Simulation summary

r2SCAN+rVV10 run on single Zn atom on freestanding GaS monolayer with one S vacancy in the top S layer, where it lands from below finished: Bader charge on the Zn atom = 0.03 e, Hirshfeld magnetic moment of Zn = 0.00 Bohr magnetons, net spin moment = 0 Bohr magnetons, nearest-neighbor Zn–S distance = 3.71 Å
PBEsol run on wurtzite AlN with Sc on 16.7% of the cation sites, with the dopants filling whole columns along c, stress-free, Al40Sc8N48 cell, lowest unconstrained path found for polarization reversal in 48 formula units (remark: not checked against measurements) finished: energy barrier to polarisation reversal, ΔEb = 78.4 meV per formula unit
ωB97M-V//r2SCAN+rVV10 run on amorphous Ta2O5 with 4.7 OH/nm², reaction O-H* + Ru(tmm)(CO)3 → O-Ru(CO)3(tmm·H)* (Ru(tmm)(CO)3 = tricarbonyl(trimethylenemethane)ruthenium) at a full inhibitor layer of (dimethylamino)trimethylsilane (bound by SiMe3(NMe2) + H* → SiC3H9* + C2H7N; 3.9 per nm²), 1.27 nm² cell (remark: not checked against measurements; a structure isn't fully relaxed; from a constrained structure, not a true saddle; one patch of a glass that a learned potential made; the slab has a lower form) finished: saddle-point energy relative to the isolated reactants = 5.50 eV, surface reaction barrier starting from the adsorbed state = 6.12 eV, transition-state energy difference between the inhibited and uninhibited surfaces (inhibited − uninhibited, each at its best site) = 5.26 eV
rev-vdW-DF2 run on MoOBr3 (space group P21/c) (remark: open d shells are described poorly without a U) finished: average volume per atom = 25.7 Å³/atom